Crystal, Case, Theory, Remark, Result
dissociation of adsorbed CH3CH2OH to adsorbed CH3CH2O and H on Ru(0001) with 2.5 preadsorbed acetylacetonate ligands per nm², "1.59 nm² cell, acac: acetylacetonate", rev-vdW-DF2, "this method missed its lab check on clean surfaces' barriers; the barrier may be too high, as the path starts above the reactants' lowest state", activation barrier relative to the adsorbed reactant 0.94 eV
the reaction N2O* → N2* + O* on Ir(111) precovered with 2.9 CH2CHCH2 per nm², 1.03 nm² cell, optB88-vdW//rev-vdW-DF2, the same calculation in rev-vdW-DF2 missed its lab check on clean surfaces' barriers, "activation barrier relative to the adsorbed reactant 0.01 eV; reverse barrier height, Eb,rev, from products at infinite separation on the surface 1.95 eV; TS energy vs. gas-phase reactant -0.98 eV; change in apparent activation energy relative to the clean surface, both measured from the gas phase -0.41 eV"
"Rh(acac)3* -> Rh(acac)2* + acac* on Rh(111), C2H5 precoverage 3.2 per nm²", "1.57 nm² cell, acac: acetylacetonate", optB88-vdW//rev-vdW-DF2, the same calculation in rev-vdW-DF2 missed its lab check on clean surfaces' barriers; DFT didn't follow the whole path, activation barrier relative to the adsorbed reactant 1.54 eV
reaction MoH2Cp2* → MoH2(Cp)* + (Cp)* on Mo(110) precovered with 11.4 NH per nm², 1.75 nm² surface supercell, RPBE//rev-vdW-DF2, "it may split as it lands; the reactant is unbound in this method, so this means little", activation barrier relative to the adsorbed reactant 2.67 eV